When Ne (solid, Fm-3m) at ambient pressure is measured, the electron mass is 0.5 m_e (from Wannier series of Xe impurity, impurity exciton spectra).
Task: estimate the r2SCAN+rVV10 result for neon (Fm3̄m, cubic) (at 4 GPa).
Answer: CBM effective mass 0.70 m₀

Task: estimate the PBEsol+DMFT result for FeIr4 (C2/m) (-2% biaxial strain in the (001) plane).
Answer: calculated bandgap energy 0.00 eV

Q: What does SCAN+rVV10 give for Ag₃HfBr₇ (Cm, monoclinic)?
A: The calculated bandgap energy is 2.63 eV.

Q: What does PET-OMat-S (machine-learned potential) give for Cd4Hf3SnO12 (P-1) (-3% uniaxial strain along [001])?
A: The strain energy is 8.892 meV atom⁻¹ and the uniaxial stress σ (positive in tension) is -7.567 GPa.

Task: estimate the TM result for Ag₄Bi₃SbO₄S₄ (I4mm, tetragonal) (remark: doubtful: it includes the strain energy of another functional's geometry).
Answer: E_form -0.73 eV per atom

Q: What does LDA give for Ti₂Ag (I4/mmm, tetragonal) (+1.5% uniaxial strain along [100], other dimensions held)?
A: The mean density of states in a window of roughly ±0.2 eV centred on E_F is 0.734 states/eV per atom and the avg. Fermi velocity v_F is 3.152 10⁵ m/s.

Q: What does MS2 give for TaNi (Pm3̄m, cubic) (on the lattice of TaCu)?
A: The magnetic moment per atom is 0.28 μB per atom.

Q: What does r2SCAN+rVV10 give for MoPt₃S₈ (C2/m, monoclinic)?
A: The mean atomic volume is 18.8 A^3/atom.

Q: What does rVV10 give for C₂₄H₂₀Si (P4̄2₁c, tetragonal)?
A: The CBM effective mass is 1.71 m₀.

Q: What does r2SCAN+rVV10 give for GaBN₂ (Aem2, orthorhombic) (at 2 GPa)?
A: The reciprocal of the direction-averaged inverse hole effective mass is 1.085 m₀.

Task: estimate the r²SCAN result for K₂LiScBr₆ (P4/mcc, tetragonal).
Answer: mass per unit volume 3.389 g/cm^3, avg. NN distance r_NN 2.796 angstrom, lattice parameter along the a axis 7.408 angstrom and c-axis length 10.88 angstrom

Q: What does B3PW91 give for Y2TaNbO8 (P-1)?
A: The calculated minimum direct band gap is 5.703 eV.